Task: estimate the r2SCAN molecular dynamics result for the recoil ejection of Cl from the surface of germanium (100) (clean p(2×2) asymmetric-dimer starting surface, HCl uptake 4.7 nm⁻²) (kick along the outward normal to the Cl atom, which has 1 Cl-Ge bond to the surface and is outermost, 1.28 nm² cell at 0 K, one trajectory after a recoil of 4.224 eV).
Answer: magnetic moment within the Cl's atomic spheres (at 12.9 fs) 0.00 μB, magnetic moment within the Cl's atomic spheres (at 23.84 fs) 0.00 μB, magnetic moment within the Cl's atomic spheres (at 41.44 fs) 0.00 μB, magnetic moment within the Cl's atomic spheres (at 61.24 fs) 0.38 μB and magnetic moment within the Cl's atomic spheres (at 85.44 fs) 0.46 μB